DFT results

Compound, Symmetry, Case, Method, Remark, Result
InGaNSb, #156, -, GGA-PBE, -, electronic DOS in a window of about ±0.2 eV centered on the Fermi energy 0.216 states/eV per atom; ⟨vF⟩ 4.073 10⁵ m/s
TaWSe4, #12, "2D sheet, 2 ML", PBE+D3(BJ), -, electronic DOS in a window of about ±0.2 eV centered on the Fermi energy 0.550 states/eV per atom
Hf2Zr2CN3, #160, "(11-20) surface, 6.4-Å-thick slab", r2SCAN meta-GGA, doubtful, electronic DOS in a window of about ±0.2 eV centered on the Fermi energy 0.444 states/eV per atom
SnSi4C3Ge2, I-4m2, "(100) surface, 5.2 Å film", GGA-PBEsol, -, electronic DOS in a window of about ±0.2 eV centered on the Fermi energy 0.283 states/eV per atom
LaNi2Ge2, #139, "(100) surface, 8.3-Å-thick slab", DFT-LDA, -, electronic DOS in a window of about ±0.2 eV centered on the Fermi energy 0.642 states/eV per atom
HfPtSe2Te2, Pm, -, DFT-LDA, -, electronic DOS in a window of about ±0.2 eV centered on the Fermi energy 0.259 states/eV per atom
Ag2CuSn, #31, -, GGA-PBE, -, electronic DOS in a window of about ±0.2 eV centered on the Fermi energy 0.265 states/eV per atom
ScHfSi, #194, -, RPBE, -, electronic DOS in a window of about ±0.2 eV centered on the Fermi energy 0.963 states/eV per atom
Hf2NbN3, #71, "(001) surface, 4.7-Å-thick slab", GGA-PBEsol, -, electronic DOS in a window of about ±0.2 eV centered on the Fermi energy 0.664 states/eV per atom
Fe, -, "(001)-oriented film, approximately 10 Å thick, with Mn on the outermost Fe sites", GGA-PBE, -, electronic DOS in a window of about ±0.2 eV centered on the Fermi energy 1.050 states/eV per atom; degree of spin polarisation around EF 43.69 %; highest spin moment of any atom 3.431 Bohr magnetons
antifluorite Mg2Sn, Fm-3m, "(110) surface, 7.1 Å film", r2SCAN meta-GGA, doubtful, electronic DOS in a window of about ±0.2 eV centered on the Fermi energy 0.131 states/eV per atom
Au9HgSn2, #5, "(100) surface, 13.2-Å-thick slab", r2SCAN meta-GGA, -, electronic DOS in a window of about ±0.2 eV centered on the Fermi energy 0.281 states/eV per atom
PdNiGeSi, #31, -, GGA-PBEsol, -, electronic DOS in a window of about ±0.2 eV centered on the Fermi energy 0.324 states/eV per atom
Zr, -, "(10-11) film, about 10 Å thick, with Y for the outermost Zr", r2SCAN meta-GGA, -, electronic DOS in a window of about ±0.2 eV centered on the Fermi energy 1.127 states/eV per atom
CoFe, Cmmm, "(010) surface, 4.0 Å film", GGA-PBEsol, -, electronic DOS in a window of about ±0.2 eV centered on the Fermi energy 0.867 states/eV per atom; degree of spin polarisation around EF -57.85 %; highest spin moment of any atom 2.796 Bohr magnetons
Mo2Ga5, #127, "(100) surface, 4.6-Å-thick slab", GGA-PBEsol, -, electronic DOS in a window of about ±0.2 eV centered on the Fermi energy 0.473 states/eV per atom